When a cubic LaAlO₃ (110)/bcc Ta (110) junction is calculated with r2SCAN+rVV10 (remark: an idealized interface; this method failed its lab check), the inverse interfacial capacitance density including ionic relaxation is 0.0 m²/F and the ΔEOT (relaxed ions) is 0.0 Å.
When a cubic Ba₃SnO (110)/orthorhombic Sc₂Se₃ (001) junction is calculated with r2SCAN+rVV10 (remark: this method failed a lab check: work of separation), the interfacial work of separation is 1.14 J/m².
We ran r2SCAN with HSE06 band edges on the Be/β-Ga₂O₃ (010) interface (remark: this method failed its lab check) and found that its n-SBH is 0.00 eV and its p-SBH is 4.19 eV.
We ran r2SCAN+rVV10 with HSE06 band edges on rock-salt KF (100) covered by C15 PrMg₂ (100) (remark: this method failed a lab check: a barrier's change between two metals on one substrate; 4f levels left out) and found that its n-SBH is 1.26 eV and its p-SBH is 7.14 eV.